Compound	Space group	System	Method	Result
MgMo2O4	No. 227	pressurized to 3 GPa	BLYP	density of states within about 0.4 eV of the Fermi level 0.526 states/eV per atom
Sn2S2SeTe	No. 1	-	LDA	density of states within about 0.4 eV of the Fermi level 0.197 states/eV per atom
Sr2Pt2Si3Ge3	No. 5	-	HSE06	density of states within about 0.4 eV of the Fermi level 0.263 states/eV per atom; energy of mixing from SrPtGe3 and SrPtSi3 in the I4mm structure 4.611 meV/atom
Hf2ZnN	No. 12	-	r2SCAN+SOC	density of states within about 0.4 eV of the Fermi level 0.364 states/eV per atom